DFT results

Task: estimate the r²SCAN+rVV10 result for amorphous Sn73Zn27 oxide (remark: a learned potential made the glass; this method failed its lab check; its conductivities tend to be low).
Answer: κAF(300 K) 0.817 W/m·K and thermal diffusivity at room temperature 0.324 mm²/s

Q: What does r²SCAN+rVV10 give for amorphous 66.7SiO2·33.3Ta2O5 (remark: a learned potential made the glass; this method failed its lab check; its conductivities tend to be low)?
A: The AF thermal conductivity at 100 K is 0.335 W/m·K, the AF thermal conductivity at 150 K is 0.442 W/m·K, the AF thermal conductivity at 200 K is 0.516 W/m·K, the AF thermal conductivity at 250 K is 0.570 W/m·K, the AF thermal conductivity at 400 K is 0.672 W/m·K and the AF thermal conductivity at 500 K is 0.710 W/m·K.